Simulation summary

Q: What does r2SCAN+D4 give for trigonal Pt<sub>2</sub>B (P-3m1, trigonal)?
A: The modulus of rigidity is 56 GPa and the tensile modulus is 155 GPa.

Task: estimate the r2SCAN result for tetragonal YNi<sub>4</sub>Sb<sub>2</sub> (I4/mcm, tetragonal).
Answer: modulus of rigidity 36 GPa and tensile modulus 99 GPa